Compound & Space group & Case & Method & Remark & Result \\
\hline
trigonal CoNiRuSi6 & #156 & [0001] axis strained by -2.25%, remaining dimensions unchanged & DFT (PBE) & doubtful & ΔE vs. the undeformed cell 5.847 meV/atom \\
monoclinic Cd2HgMgTe4 & #6 & [010] axis strained by -2.25%, remaining dimensions unchanged & SevenNet-0+D3(BJ) (machine-learned potential) & - & ΔE vs. the undeformed cell 2.860 meV/atom; uniaxial stress (+ tensile, − compressive) -1.142 GPa \\
Cr3Si-type AsV3 & - & (110)-plane biaxial strain: +1.5%, cell clamped out of plane & PET-OMat-S (machine-learned potential) & - & ΔE vs. the undeformed cell 7.099 meV/atom; mean in-plane stress σ_∥ (positive = tensile) 5.602 GPa \\
YSc7N8 & P2/m & -4.5% biaxial strain in the (001) plane, other dimensions held & revPBE & - & ΔE vs. the undeformed cell 78.26 meV/atom; mean in-plane stress σ_∥ (positive = tensile) -25.38 GPa \\